Computed values

[HISS] WSnS2Se2 in Cm, sheet, 2 layers (remark: doubtful): work function = 6.2 eV
[SOGGA] Ge5Si5C2 in P1, neutral Ge monovacancy (site 1 of 5), 48-atom cell: density of states within about 0.4 eV of the Fermi level = 0.173 states/eV per atom
[r2SCAN meta-GGA] Hf2ZrTi3N6 in Cm, Bi substituting for Ti (site 3 of 3), 11.1% Bi: density of states within about 0.4 eV of the Fermi level = 0.347 states/eV per atom
[DFT-LDA] In5Al2PAs6 in Imm2, Hf substituting for In (site 2 of 5), 1 in 10 (remark: doubtful): net spin moment of the cell = 0.000 μB, largest spin moment on one atom = 0.000 μB
[HISS+SOC] Na2TlAs in P21/m, neutral Na-on-Tl antisite defect, 32-atom cell: calculated widest gap near the Fermi level = 0.798 eV, calculated gap between filled and empty levels = 0.798 eV
[DFT (PBEsol)] Co5Pd in P-3m1: elastic constant C13 = 134.7 GPa, elastic constant C33 = 421.4 GPa, elastic constant C44 = 78.64 GPa, largest spin moment on one atom = 1.801 μB, Poisson's ratio (Hill average) = 0.312
[optB88-vdW] HfPdNiAl in P-6m2, neutral Al-on-Pd antisite defect, 32-atom cell, from the pure elements (remark: doubtful: it includes the strain energy of another functional's geometry): formation energy = 0.9 eV
[r2SCAN meta-GGA] Ca2Mg3Ir in P63/mmc, Ca-site Zr, 1 in 12: lattice constant a = 5.933 Å, lattice constant c = 9.217 Å, mean distance from the doped site to its 16 nearest neighbours = 3.332 Å, change in volume per atom = 0.642 %